Simulation summary

[RPBE] RuSi (Pm3̄m), compression ∥ [110], all other σij = 0: true compressive stress at 0.8% compression = 1.72 GPa, true compressive stress at 2% compression = 4.68 GPa, true compressive stress at 4% compression = 10.8 GPa, true compressive stress at 6% compression = 18.0 GPa, true compressive stress at 8% compression = 25.6 GPa
[r2SCAN+rVV10] F–Si(100)(2×1) with one Si–F bond per dimer atom, Ti atom (in C6H18N3Ti; bonded to 3 N, and to F of the surface) of reacted Ti(NMe2)4 (split into C6H18FN3Ti (with F from the slab, with no bond to the surface) and C2H6N (on Si)), 0.85 nm⁻² coverage (remark: other products may be lower): Ti–N bond length = 1.88 Å, Ti–F(surf) bond length = 1.89 Å, vertical position with respect to the top non-H surface atom prior to adsorption = 2.2 Å